Computed values

Compound & Symmetry & System & Functional & Remark & Formation energy [eV] \\
\hline
PdK$_{2}$Cl$_{4}$ & P4/mmm, #123 & neutral potassium vacancy defect, 28-site supercell, all Δμ = 0 relative to the elemental phases & MACE-MPA-0 (machine-learned potential) & - & 3.67 \\
Al$_{11}$Ga & Amm2, #38 & neutral gallium interstitial, 36-atom simulation cell, Ga-rich chemical potentials & LDA & doubtful: it includes the strain energy of another functional's geometry & 1.74 \\
Mg2SSe & R-3m & neutral Mg vacancy, 28-atom cell, from the pure elements & PW91 & doubtful: it includes the strain energy of another functional's geometry & 4.33 \\
TiSc$_{3}$N$_{4}$ & Pm$\bar{3}$m, #221 & neutral titanium vacancy defect, 32-site supercell, all Δμ = 0 relative to the elemental phases & r2SCAN & - & 4.16 \\
Fe$_{3}$Cr$_{3}$Ge$_{2}$ & P$\bar{6}$m2, #187 & neutral germanium vacancy defect (site 1 of 2), 24-site supercell, all Δμ = 0 relative to the elemental phases & PBE & - & 2.88 \\
YB$_{6}$ & Pm$\bar{3}$m, #221 & neutral yttrium interstitial, 28-atom simulation cell, Y-rich chemical potentials & PET-OMAD-S (machine-learned potential) & - & 3.08 \\
Al$_{2}$NP & R3m, #160 & neutral aluminum interstitial, 28-site supercell, all Δμ = 0 relative to the elemental phases & SevenNet-l3i5 (machine-learned potential) & - & 1.92 \\
Ti4C3N & Pm-3m & neutral N-on-C antisite, 32-atom cell, from the pure elements & SevenNet-0 (machine-learned potential) & - & -1.89 \\
Nb$_{2}$Li$_{16}$N$_{8}$O & R$\bar{3}$, #148 & neutral nitrogen interstitial, 27-site supercell, all Δμ = 0 relative to the elemental phases & MACE-MPA-0 (machine-learned potential) & - & 1.60 \\
MoSSe & P$\bar{6}$m2, #187 & neutral sulfur vacancy defect, 24-site supercell, all Δμ = 0 relative to the elemental phases & LDA & doubtful: it includes the strain energy of another functional's geometry & 3.58 \\
SnNbS$_{4}$ & P3m1, #156 & neutral tin interstitial, 24-site supercell, all Δμ = 0 relative to the elemental phases & r2SCAN+rVV10 & doubtful: it includes the strain energy of another functional's geometry & 0.66 \\
TiMoN2 & P63/mmc & neutral Ti-on-Mo antisite, 32-atom cell, from the pure elements & PBEsol & - & -1.83 \\
InZnScO$_{4}$ & R3m, #160 & neutral zinc-on-indium antisite, 28-site supercell, all Δμ = 0 relative to the elemental phases & PET-OMat-S (machine-learned potential) & - & 2.40 \\
AlB$_{3}$N$_{2}$P$_{2}$ & Cm, #8 & neutral phosphorus vacancy defect (3-fold site), 32-site supercell, all Δμ = 0 relative to the elemental phases & MACE-MPA-0+D3(BJ) (machine-learned potential) & - & 0.89 \\
ordered Sn$_{0.25}$Si$_{0.25}$Ge$_{0.5}$ & P$\bar{4}$m2, #115 & neutral tin-on-silicon antisite, 32-site supercell, all Δμ = 0 relative to the elemental phases & revPBE+D3(BJ) & doubtful: it includes the strain energy of another functional's geometry & 0.02 \\
NbTaSSe$_{3}$ & P3m1, #156 & neutral tantalum vacancy defect, 24-site supercell, all Δμ = 0 relative to the elemental phases & PBE+D3(BJ) & - & 4.05 \\
ordered In$_{0.5}$Al$_{0.5}$N & P3m1, #156 & neutral nitrogen vacancy defect (site 4 of 6), 36-site supercell, all Δμ = 0 relative to the elemental phases & PET-OMat-S (machine-learned potential) & - & 0.53 \\
Ca3Ag3P2As & P3 & neutral Ag interstitial, 27-atom cell, from the pure elements & rSCAN & doubtful: it includes the strain energy of another functional's geometry & 4.25 \\
GaIn$_{2}$Al$_{2}$P$_{5}$ & Pm, #6 & neutral aluminum-on-phosphorus antisite (site 6 of 10), 40-site supercell, all Δμ = 0 relative to the elemental phases & r2SCAN & doubtful: it includes the strain energy of another functional's geometry & 3.61 \\
MoWSSe$_{3}$ & Pmn2$_{1}$, #31 & neutral molybdenum-on-sulfur antisite, 24-site supercell, all Δμ = 0 relative to the elemental phases & LDA & doubtful: it includes the strain energy of another functional's geometry & 6.03 \\
TiHf$_{2}$CN$_{2}$ & P3m1, #156 & neutral hafnium vacancy defect (next to 6 N), 24-site supercell, all Δμ = 0 relative to the elemental phases & PBE & - & 3.03 \\
Ti$_{2}$ZrPb$_{3}$O$_{9}$ & Pmm2, #25 & neutral oxygen vacancy defect (site 5 of 6), 30-site supercell, all Δμ = 0 relative to the elemental phases & PBE & - & 5.20 \\
ordered Hf$_{0.5}$Zr$_{0.5}$O$_{2}$ & P$\bar{4}$m2, #115 & neutral zirconium interstitial, 24-site supercell, all Δμ = 0 relative to the elemental phases & revPBE & doubtful: it includes the strain energy of another functional's geometry & 4.69 \\
Ag$_{5}$Ba & P6/mmm, #191 & neutral silver vacancy defect (6-fold site), 36-atom simulation cell, Ag-rich chemical potentials & PBEsol & - & 0.54 \\
MgY2Te4 & P-6m2 & neutral Y vacancy, 28-atom cell, from the pure elements & PBEsol & doubtful: it includes the strain energy of another functional's geometry & 4.97 \\
β-Li$_{3}$Sb & - & neutral lithium vacancy defect (next to 8 Li), 64-atom simulation cell, Li-rich chemical potentials & r2SCAN+D3(BJ) & doubtful: it includes the strain energy of another functional's geometry & 0.99 \\
Cd2TiSnO6 & R3 & neutral H interstitial, 40-atom cell, from the pure elements & r2SCAN & - & 1.17 \\
GaN & - & neutral nitrogen interstitial, 36-atom simulation cell, N-rich chemical potentials & PBE & - & 4.69 \\
MgCd & P3m1 & neutral Cd vacancy (site 3 of 3), 24-atom cell, Mg-rich & PBE & doubtful & 0.57 \\
Ti2AlN & P63/mmc & neutral Al-on-N antisite, 32-atom cell, from the pure elements & PBEsol & - & 8.89 \\
BiSbSe$_{3}$ & - & neutral bismuth vacancy defect in a sheet, 20-site supercell, all Δμ = 0 relative to the elemental phases & MACE-MPA-0+D3(BJ) (machine-learned potential) & - & 2.07 \\
RbKAl2F8 & Cmmm & neutral F vacancy (site 3 of 3), 24-atom cell, from the pure elements & SevenNet-l3i5 (machine-learned potential) & - & 5.99 \\